Computed values

Compound  Case  Theory  Remark  Result
hydroxylated monoclinic ZrO2(001) surface (7.5 bridging OH/nm²)  surface O atom (bonded to 2 Zr, and to Al of the adsorbate; 0.7 Å below the adsorbate-free surface's top heavy atom) beside the adsorbed product of the step O-H* + AlMe2(OiPr) → O-AlMe(OiPr)* + CH4, coverage 0.93 × 10¹⁴ cm⁻²  r2SCAN on r2SCAN+rVV10 geometries  the product may have lower forms  Q_Bader of O (ground state) -1.43 e; Q_Bader of O (final state, incl. core-hole charge) -0.85 e
bare AlN(10-10)  reaction Ti(NMe2)4 → Ti(NMe2)3* + NMe2* (dissociative adsorption), 0.93 nm² cell  ωB97M-V//r2SCAN+rVV10  r2SCAN+rVV10 missed its lab check on barriers; a lower path may exist; crowded by its periodic images  transition-state energy relative to the adsorbed state 1.14 eV; apparent barrier referenced to separated reactants -3.87 eV; reverse activation barrier Ea(rev) 1.22 eV
one Br atom on freestanding graphene bearing a divacancy whose 4 pore-rim carbon atoms have been exchanged for N  -  transition-state theory on RPBE-D3(0) on r2SCAN+rVV10 geometries  not checked against measurements; the atom probably desorbs more easily than it passes; rough, by a factor of ten or more; no tunnelling  base-10 logarithm of the through-sheet barrier-crossing rate in s⁻¹ (from the landing position, 25 °C) -49.7; base-10 logarithm of the through-sheet barrier-crossing rate in s⁻¹ (from the landing position, 400 °C) -15.8
amorphous Ga-Zn oxide (Ga:Zn = 2:1)  Ga atom (bonded to 4 O; 2.96 Å from the defect) at interstitial H (charge -1; as a hydroxyl; nearest metals Ga at 2.5 Å, Zn at 2.6 Å, Ga at 2.7 Å, Zn at 2.7 Å and Zn at 2.9 Å)  r2SCAN  such values missed their lab check; a learned potential made the glass; metals trap two of the electrons; includes a lasting rearrangement of the glass  ⁷¹Ga C_Q 20.9 MHz; quadrupolar asymmetry parameter ηQ 0.57
InF3(01-12) slab  ligand transfer F* + SiCl4 → Cl* + SiFCl3, which hands Cl to a top In atom (originally bonded to 6 F; already with 2 Cl in place of as many F), cell area 1.17 nm²  r2SCAN+rVV10  not checked against measurements; other bonds change too  energy of reaction between the separated reactants and the separated products -0.16 eV; ΔE from separated reactants to adsorbed products, prior to desorption -0.95 eV; product desorption energy 0.79 eV
hydroxylated (111) surface of bixbyite-type In2O3, bearing 3.4 bridging OH groups per square nanometre  reaction O-H* + InMe2(dmp) → O-InMe(dmp)* + CH4 (first ligand exchange; dmp = 3-dimethylaminopropyl), surface supercell of 1.78 nm²  transition-state theory on HSE06-D3(BJ)//r2SCAN+rVV10  r2SCAN+rVV10 missed its lab check on barriers; a higher saddle may lie on the way  lg(k/s⁻¹), adsorbed state → TS, at 100 °C 2.4; lg(k/s⁻¹), adsorbed state → TS, at 200 °C 4.5; lg(k/s⁻¹), adsorbed state → TS, at 300 °C 5.9; lg(k/s⁻¹), adsorbed state → TS, at 400 °C 6.9
gaseous BCl2(NiPr2)  name: dichloro(diisopropylamino)borane  binary-encounter-Bethe (BEB) theory on G0W0 levels//ωB97X-D3(BJ)  not checked against measurements  k_ion (Maxwellian electrons, kBT = 2 eV) 4.8e-16 m³/s; k_ion (Maxwellian electrons, kBT = 3 eV) 4.6e-15 m³/s; k_ion (Maxwellian electrons, kBT = 5 eV) 3.3e-14 m³/s; k_ion (Maxwellian electrons, kBT = 10 eV) 1.9e-13 m³/s
bare Ta(110)  C atom (in C14H17Ru; bonded to H, 2 C and Ru; one of 4 alike) of reacted Ru(EtCp)2 (split into C14H17Ru (on Ta) and H (on Ta)), coverage 0.81 per nm²  r2SCAN ΔSCF on r2SCAN+rVV10 geometries  its lab check passed, but had no case like this; other products may be lower; a charge-transfer final state, so the main line may lie higher  C 1s core-level binding energy relative to EF (calibrated against one experimental peak) 284.57 eV